Calculated properties

4H-carborundum, Si-site Sc, quasi-cubic Si site, spin moment 1 μB in charge state 0 and 0 μB in charge state -1
functional: DD-r2SCAN
configuration coordinate displacement ΔQ for the 0/-1 transition: 1.09 amu^½ Å
largest single-atom relaxation between charge states 0 and -1: 0.14 Å

polar orthorhombic (Pca21) ZrO2 with Al on 6.25% of the cation sites and compensating vacancies on 1.56% of the O sites, (001) film at +2% biaxial strain, one quasi-random Zr30Al2O63 cell
functional: DFT (LDA)
remark: not checked against measurements
average clamped static dielectric constant: 29.8
out-of-plane static dielectric constant at fixed strain: 35.8
tr(ε_∞)/3: 5.36
long-axis (a) static dielectric constant, strain-clamped: 22.0
low-frequency dielectric constant along [010], clamped cell: 31.5
static dielectric constant along the polar c axis at fixed strain: 35.8

gaseous MoOCl(NMe2), name: chloro(dimethylamido)oxomolybdenum
functional: ωB97M-V//ωB97X-D3(BJ)
remark: a ground state's spin is unsure
cation energy change on optimisation from the neutral molecule's geometry: -0.44 eV
negative-ion energy change on relaxing from the neutral's geometry: -0.17 eV

TiSi2 in Fddd, free-standing 1.07 nm thick (001) film, with a the shortest axis and c the longest, 5 atomic layers, with 5.1 F atoms/nm² adsorbed in an ordered layer on the top face, 300 K, current along [1-10]
functional: PBEsol on rescaled r2SCAN geometries
remark: not checked against measurements
ballistic conductance divided by width (G_b/W): 4.41 G₀/nm
area-specific ballistic conductance G_bal/A: 0.322 ×10¹⁵ S/m²
specific ballistic conductance (G/A) divided by its bulk value: 0.516
σ/σ_bulk in the constant relaxation time approximation with τ = τ_bulk: 0.336

the gas-phase reaction Al(CH3CH(CH3)O)(CH3)2 + SiH3OSiOSiH3 → Al(Si(CH3)(OSiH3)2)(CH3CH(CH3)O)(CH3), second reactant: a molecular model of a twofold Si, which is a silylene; surface modeled: silica
functional: r2SCAN-D4//ωB97X-D3(BJ)
remark: not checked against measurements
enthalpic barrier at 298 K from infinitely separated reactants along the singlet reaction path: -52.5 kJ/mol

SiH2(NHtBu)2 adsorbed on bare monoclinic HfO2(-111), coverage 0.76 per nm², intact
functional: r2SCAN+rVV10
remark: at best metastable, as a reacted form is lower in r2SCAN+rVV10
length of the shortest adsorbate-to-surface N-Hf bond: 2.42 Å
length of the shortest adsorbate-to-surface H-Hf bond: 2.06 Å
length of the shortest adsorbate-to-surface Si-O bond: 1.74 Å
shortest N-H···O hydrogen bond length, from adsorbate H to acceptor O: 2.24 Å
largest change in silicon-hydrogen bond length on adsorption: 0.195 Å
largest change in silicon-nitrogen bond length on adsorption: 0.136 Å

a-InGaZnO (In:Ga:Zn = 1:3:6), Zn atom (bonded to 4 O at 1.92 to 2.04 Å), melt-quench model no. 1, without defects
functional: r2SCAN with semicore states
remark: such values missed their lab check; a learned potential made the glass
⁶⁷Zn quadrupole coupling constant (C_Q): 23.0 MHz

gaseous IrOCl3, name: trichlorooxoiridium
functional: ωB97M-V//ωB97X-D3(BJ)
remark: not checked against measurements; a ground state's spin is unsure; lacks the spin-orbit correction
VDE of the anion: 4.78 eV

[MoO3(H3SiO4)]⁻ dissolved in water, tetrahedral, singlet, ligand bound by 1 O, protonated at O ×3; ligand, in any protonation state: silicate
functional: B3LYP-D4/C-PCM with no outer waters
maximum harmonic vibrational wavenumber: 3818 cm-1

β-strontium disilicide in #141, crystal structure from r2SCAN
functional: LAK + Boltzmann transport with a constant relaxation time
remark: the same calculation in r2SCAN missed its lab check on Hall coefficients for a constant mean free path; a component's sign depends on the scattering that is assumed
ordinary low-field Hall coefficient R_H for B ∥ a at 295 K (negative for electrons): 4.28 ×10⁻¹⁰ m³/C
normal Hall coefficient at 295 K in a weak magnetic field parallel to c (negative for n-type conduction): 0.325 ×10⁻¹⁰ m³/C
295 K ordinary Hall coeff. (low field, avg. over directions, − for electrons, + for holes): 2.96 ×10⁻¹⁰ m³/C

the reaction SiCl2CH3* → CH3* + SiCl2* on Si-terminated Mo3Si(110)
functional: rev-vdW-DF2
C-Si bond length in the transition state (breaking bond): 2.29 Å
absolute value of the transition-state imaginary frequency, frozen slab: 253 cm-1
net atomic Bader charges summed over the adsorbate in the transition state: -0.57 e
ZPVE correction to the forward barrier height: -0.04 eV

reaction SiH2OC(CH3)(CHC(CH3)(O))* → acac* + SiH2* on Ni/Si-terminated NiSi(010) (axes b < a < c), acac: acetylacetonate
functional: rev-vdW-DF2
O-Si bond length in the transition state (breaking bond): 2.44 Å
absolute value of the transition-state imaginary frequency, frozen slab: 100 cm-1
net atomic Bader charges summed over the adsorbate in the transition state: -1.99 e
ZPVE correction to the forward barrier height: -0.02 eV

reaction SiC* → C* + Si* on Al-terminated γ-TiAl(110)
functional: r2SCAN+rVV10//rev-vdW-DF2
remark: the same calculation in rev-vdW-DF2 missed its lab check; the slab's lower magnetic state isn't used
E_a from the adsorbed reactant: 0.74 eV

a-InZnO (In:Zn = 1:3), O atom (bonded to 1 In and 3 Zn; 3.36 Å from the defect) at an O vacancy (charge 0; the missing O was bonded to 1 In and 3 Zn; nearest metals Zn at 1.7 Å, Zn at 1.8 Å, In at 2.0 Å, Zn at 2.4 Å and In at 3.3 Å)
functional: LAK on r2SCAN geometries
remark: such values missed their lab check; a learned potential made the glass
¹⁷O quadrupolar coupling constant C_Q: -2.62 MHz

ruthenium monoaluminide in #221, sheared along [001] on (110) with all other stress components relaxed to a constant 2 GPa hydrostatic tension, stress and strain in excess of their hydrostatic values
functional: DFT-r2SCAN
remark: run without spin, though a magnetic state lies lower at the highest stress; past the first instability in r2SCAN
minimum phonon frequency over q-points commensurate with a small supercell at a shear strain of 21% (excluding acoustic modes at Γ, imaginary given as negative): -2.49 THz

α-quartz SiO2 in P3221, interstitial O, charge +1, C1 symmetry, atom: the defect's O, with 1 O and 1 Si as neighbours
functional: DFT-r2SCAN
O–O–Si bond angle: 117 °

OH⁻-mediated Si–N bond scission in the SiCN model cluster Si(CH3)2(NH2)-NHSiH3 in water, 3 additional explicit water molecules, 1 M etchant, associative mechanism
functional: LC-ωPBE-D3(BJ)/SMD//B3LYP-D4
remark: this method missed its lab check; the change with temperature is unreliable; ωB97M-V's Si-N barriers are far below those from measured etch rates
per-bond log10 TST rate (rate in s⁻¹) for 1 M etchant at T = 80 °C: -2.3

surface reaction OCHC(O)O_ads → OC(O)CO_ads + H_ads on single-crystal Cu(111)
functional: RPBE//rev-vdW-DF2
remark: not checked against measurements
ΔE_r (each adsorbed species calculated separately): 1.00 eV

elemental silicon, Al interstitial
functional: DFT-r2SCAN
remark: the spin is unsure; a lower state may be missing
unpaired-spin count for q = +2: 1
unpaired-spin count for q = +1: 0.0
μ_Al in the PAW sphere at defect charge state q = +2: 0.14 Bohr magnetons

solid Ru(C12H17O)(C5Me5) (C12H17O has SMILES C=C(C)C=C1C=C([O-])CC(C)(C)C1), molecular solid, space group: P21/c, formula units per primitive cell: 4
functional: rev-vdW-DF2
remark: this method missed its lab check on differences between like compounds; this functional's sublimation energies depend on the pseudopotentials
static sublimation energy without vibrational contributions: 133.9 kJ/mol
heat of sublimation at 298 K (approximated as static energy − 2RT): 128.9 kJ/mol
static sublimation energy without molecular relaxation: 138.1 kJ/mol
energy change upon gas-phase geometry optimization of a molecule extracted from the crystal: -4.3 kJ/mol

one Re atom on a perfect, vacancy-free 1T-PtSe2 ML sheet (freestanding)
functional: RPBE on r2SCAN+rVV10 geometries
remark: the same calculation in r2SCAN+rVV10 missed its lab check; may not be converged; a second code binds it more weakly
E_TS (through-sheet penetration, free atom = 0): -2.63 eV

O at the (11-23)[1-100] symmetric tilt grain boundary in hcp Ru, one solute atom per 0.83 nm²
functional: DFT-r2SCAN
remark: only its sign was checked against measurements; the host has moments that may be an artifact
Δ(2γ_int) per solute atom in the Rice-Wang model, solute in the as-cleaved position (negative = embrittling): -2.54 eV
ΔW_sep (solute at its as-cleaved surface site): -0.49 J m-2

PtCl2(CO)(g) dissociating to PtCl2(g) and CO(g)
functional: r2SCAN-D4//ωB97X-D3(BJ)
remark: not checked against measurements
bond dissociation energy D_0: 1.77 eV

gas-phase dissociative ionization e⁻ + LaCl2(NHMe) → LaCl(NHMe)⁺ + Cl + 2 e⁻
functional: ωB97M-V//ωB97X-D3(BJ)
remark: not checked against measurements
0 K thermochemical limit for the reaction: 10.69 eV

dissociative electron ionisation of an isolated IrH(PF3)3 molecule into Ir(PF3)3⁺, atomic hydrogen and 2 outgoing electrons
functional: ωB97M-V//ωB97X-D3(BJ)
remark: not checked against measurements
0 K thermochemical limit for the reaction: 10.95 eV

amorphous In-Ga-Zn oxide (In:Ga:Zn = 1:1:2), Zn atom (bonded to 4 O; 3.32 Å from the defect) at interstitial H (charge -1; as H on metal; nearest metals Zn at 1.7 Å, In at 2.0 Å, Zn at 2.5 Å, Ga at 3.1 Å and Zn at 3.1 Å)
functional: DFT-r2SCAN
remark: such values missed their lab check; a learned potential made the glass; usually not the lowest form at this charge; the sign means little, as η is near 1
⁶⁷Zn quadrupole coupling constant (C_Q): 15.3 MHz
η (EFG): 0.92

gas-phase dissociative electron attachment e⁻ + LaMe2(OH) → LaMe2⁻ + OH
functional: PBE0-D3(BJ)//ωB97X-D3(BJ)
remark: not checked against measurements
0 K thermochemical limit for the reaction: 4.41 eV

gaseous RhCl2(OH)⁺, doublet, cation of: dichloro(hydroxo)rhodium
functional: ωB97X-D3(BJ)
Rh–Cl distance (center to ligand): 2.113 Å
distance between Rh and O: 1.774 Å
Cl–Rh–Cl valence angle: 102 °
∠Cl–Rh–O: 112 °

sinoite (disilicon dinitride oxide), Si-site Sn, N↑ − N↓ equivalent to 1 μB at q = -1 and 0 μB at q = -2
functional: DFT-HSE06
remark: one charge is never the lowest (negative U); such values missed their lab check
E_rel (q = -1, from the q = -2 geometry): 2.06 eV
E_rel (q = -2, from the q = -1 geometry): 1.95 eV

Zn and Si co-doped wurtzite AlN (8.33% and 8.33% of cation sites, respectively), (0001) film, -1% epitaxial strain, one Al40Zn4Si4N48 SQS supercell
functional: DFT-PBEsol
remark: the same calculation in r2SCAN+rVV10 missed its lab check
ε_∞,⊥: 4.67
electronic dielectric constant along [0001]: 4.96

Ta cluster with 4 atoms on Mo(110), most stable cluster geometry obtained, surface reaction not included
functional: DFT-PBEsol
remark: the same calculation in r2SCAN+rVV10 missed its lab check
cluster binding energy per atom vs. separated adatoms on the surface (positive = bound): 0.69 eV
binding energy of one atom to the rest of the adsorbed cluster, relative to an isolated adatom (positive if bound): 1.18 eV
energy per metal atom referenced to the bulk phase of the metal: 0.54 eV
E_b/n relative to isolated gas-phase atoms (positive = bound): 8.40 eV
fragmentation energy into adsorbed clusters of 2 and 2 atoms: 1.47 eV

Al(C2H5)3 adsorbed on Al/Ni-terminated NiAl(110) precovered with 3.0 (Cp) per nm², 1.64 nm² cell
functional: rev-vdW-DF2
total net Bader charge summed over the adsorbate atoms: -0.02 e
ΔWF on adsorption: 0.52 eV
highest harmonic vibrational frequency of the adsorbate: 2983 cm-1